When Pt2BiSb [P-6m2, hexagonal] is calculated with r²SCAN, the volume is 22.0 Å³/atom. When Dy3Hg4Cd [P4/mmm, tetragonal] is calculated with r²SCAN+rVV10, the volumetric mass density is 12.30 g cm⁻³, the energy above the convex hull of competing phases is 76 meV per atom and the electronic density of states at the Fermi level N(E_F) is 0.59 per eV per atom.